First-principles data

gaseous Pd(OH)(hfac)⁺ (doublet, cation of: (hexafluoroacetylacetonato)(hydroxo)palladium) was studied in ωB97X-D3(BJ), where its minimum Pd–O distance between central atom and ligand equals 1.847 Å, its longest centre–ligand distance r$_{max}$(Pd–O) equals 1.944 Å, its minimum O-Pd-O angle equals 93 deg and its largest O–Pd–O bond angle equals 173 deg.